DFT results

Crystal	Space group	System	Method	Electron affinity [eV]
HgCdS2	Pna21	(010) surface, ending in HgCdS2 over HgCdS2, from the bulk band edges	HSE06	4.91
LiCaUF8 (110) surface	No. 82	top layer F, then F and F, from the bulk band edges	HSE06	6.33
Cs2Te2 (110) surface	No. 55	top layer Cs, then Te, from the bulk band edges	r2SCAN+rVV10	1.12
Ag2CO3	P21/m	(100) surface, ending in 2 O over 2 Ag, from the bulk band edges	HSE06	4.30
KNa2CuO2 (110) surface	No. 107	top layer a half layer of Na, then KCuO2, from the bulk band edges	HSE06	-0.64
body-centered tetragonal NbO2 (110) surface	No. 88	top layer O, then O and Nb, from the bulk band edges	r²SCAN	4.46
Tl3BiCl6 (110) surface	No. 84	top layer a half layer of Tl, then Cl, from the bulk band edges	r2SCAN+rVV10	3.14
ordered Sn0.5Ge0.5O2 (110) surface	No. 65	top layer O, then Ge, from the bulk band edges	HSE06	5.97
Ag2GaBS4 (110) surface	No. 82	top layer S, then AgGa, from the bulk band edges	HSE06	3.54
SrMgSbF (100) surface	No. 129	top layer SrMgSbF, then SrMgSbF, from the bulk band edges	r²SCAN	2.40
α-FeSO4 (001) surface	-	top layer a half layer of Fe, then O, from the bulk band edges	r2SCAN+U	2.07
Ga(NH3)F3 (100) surface	No. 39	top layer a half layer of F, then H2F, from the bulk band edges	HSE06	2.88